Computed values

* YGeNO$_{2}$ [I2$_{1}$2$_{1}$2$_{1}$]: MACE-MPA-0 (machine-learned potential) lowest q = 0 optical phonon frequency ν$_{opt}$ (minus sign if imaginary) 75.28 1/cm
* alpha-tantalum hemicarbide: AM05 lowest q = 0 optical phonon frequency ν$_{opt}$ (minus sign if imaginary) 131.8 1/cm
* CaLiGe [P6$_{3}$/mmc]: PBEsol lowest q = 0 optical phonon frequency ν$_{opt}$ (minus sign if imaginary) 65.69 1/cm
* HfAl$_{2}$Ga$_{6}$ [P6/mmm]: SevenNet-0 (machine-learned potential) lowest q = 0 optical phonon frequency ν$_{opt}$ (minus sign if imaginary) -37.69 1/cm
* Nb$_{10}$Sn$_{7}$ [P$\bar{3}$1m]: HSE06 lowest q = 0 optical phonon frequency ν$_{opt}$ (minus sign if imaginary) 43.49 1/cm
* C$_{10}$H$_{6}$O$_{6}$ [C2/c], at p = 4.5 GPa: HSE06+D3(BJ) lowest q = 0 optical phonon frequency ν$_{opt}$ (minus sign if imaginary) 79.73 1/cm
* C$_{14}$H$_{4}$S$_{12}$ [P$\bar{1}$], at p = 6 GPa: CHGNet 0.3.0+D3(BJ) (machine-learned potential) lowest q = 0 optical phonon frequency ν$_{opt}$ (minus sign if imaginary) 37.30 1/cm
* Ti$_{2}$Pt$_{3}$Ni$_{3}$ [Pmmm]: EAM (force field) lowest q = 0 optical phonon frequency ν$_{opt}$ (minus sign if imaginary) 91.26 1/cm
* IrMo4Al5 [P4/mmm]: PBEsol lowest q = 0 optical phonon frequency ν$_{opt}$ (minus sign if imaginary) 47.24 1/cm
* V$_{6}$RhPd [Pm$\bar{3}$]: HSE06 lowest q = 0 optical phonon frequency ν$_{opt}$ (minus sign if imaginary) 144.7 1/cm
* CaPtPd$_{2}$ [P4/mmm]: HSE06 lowest q = 0 optical phonon frequency ν$_{opt}$ (minus sign if imaginary) 115.2 1/cm
* La$_{3}$CuHfS$_{7}$ [P6$_{3}$]: PET-OMat-S (machine-learned potential) (remark: doubtful: it relaxed to a cell whose proportions differ from the given one's by over 8%) lowest q = 0 optical phonon frequency ν$_{opt}$ (minus sign if imaginary) 32.20 1/cm
* Ta$_{3}$Co$_{4}$Ag [P3m1]: PET-OMat-S (machine-learned potential) lowest q = 0 optical phonon frequency ν$_{opt}$ (minus sign if imaginary) -31.64 1/cm
* Ca$_{2}$Cu$_{2}$Cr$_{2}$TeS$_{5}$ [Pm]: PBEsol lowest q = 0 optical phonon frequency ν$_{opt}$ (minus sign if imaginary) 66.91 1/cm
* Co4CuIn3 [P3m1]: MACE-MPA-0 (machine-learned potential) lowest q = 0 optical phonon frequency ν$_{opt}$ (minus sign if imaginary) 44.33 1/cm
* Fe3Ir4Si [I4/mmm]: PET-OMat-S (machine-learned potential) (remark: not the ground state) lowest q = 0 optical phonon frequency ν$_{opt}$ (minus sign if imaginary) 58.70 1/cm
* BeHgCuTe$_{3}$ [Imm2]: PET-OMat-S (machine-learned potential) lowest q = 0 optical phonon frequency ν$_{opt}$ (minus sign if imaginary) 35.88 1/cm
* Cu$_{7}$Sn [Fm$\bar{3}$m]: SevenNet-0 (machine-learned potential) lowest q = 0 optical phonon frequency ν$_{opt}$ (minus sign if imaginary) 63.59 1/cm
* InCuAl$_{2}$O$_{4}$ [P$\bar{6}$m2], uniaxial strain ∥ [11$\bar{2}$0]: -2.25%: PBEsol lowest q = 0 optical phonon frequency ν$_{opt}$ (minus sign if imaginary) 57.52 1/cm
* Ti4CoCu8Al3 [P4/mmm]: PBEsol lowest q = 0 optical phonon frequency ν$_{opt}$ (minus sign if imaginary) 50.10 1/cm
* C$_{4}$Cl$_{3}$CoO$_{4}$Pb [R3]: rVV10 lowest q = 0 optical phonon frequency ν$_{opt}$ (minus sign if imaginary) 49.84 1/cm
* C5H8NO3PS [P21/c], at 4.5 GPa: rVV10 lowest q = 0 optical phonon frequency ν$_{opt}$ (minus sign if imaginary) 62.48 1/cm
* Zr$_{4}$FeNiAs$_{2}$ [Pm]: MACE-MPA-0 (machine-learned potential) lowest q = 0 optical phonon frequency ν$_{opt}$ (minus sign if imaginary) 85.29 1/cm
* Cd$_{3}$Hg$_{2}$SSe$_{4}$ [R3m]: MACE-MPA-0 (machine-learned potential) lowest q = 0 optical phonon frequency ν$_{opt}$ (minus sign if imaginary) 19.27 1/cm